Simulation summary

SrPtZn (P-6m2, hexagonal) by vdW-DF-C09 → lowest optical phonon frequency at Γ (imaginary shown as negative) 95.61 cm^-1
Mg2CdZnO4 (R3m, rhombohedral) by r2SCAN+D4 → average volume per atom 10 Å³/atom